According to rVV10, neutral Vac_Li (site 1 of 3) in Li5Tl2 (R-3m) (cell size N_atoms = 28) has a N(E) within ~0.4 eV of EF of 0.359 states/eV per atom.
At the rVV10 level, Pt substituting for Co (site 2 of 6) in Co6Pd (P-3m1) (8.33% Pt) shows a N(E) within ~0.4 eV of EF of 1.101 states/eV per atom, a spin polarization near the Fermi level of -60.58 %, a net spin magnetisation per cell of 19.01 μ_B and a largest local magnetic moment (spin contribution) of 1.917 μ_B.